Formula; System; Method; Height of the nickel atom over the uppermost atoms of the pristine surface [Å]; Ni displacement from the ideal lattice site [Å]; Shortest d(Ni–Si) [Å]; Shortest d(Ni–Ti) [Å]; Bader net atomic charge Q(Ni) [e]; max. host atom displacement [Å]
Ni_Ti defect 0.4 Å beneath the Si/Ti-terminated (210) surface of TiSi; axes b < c < a; rev-vdW-DF2; -0.68; 0.29; 2.26; 2.83; -0.33; 0.17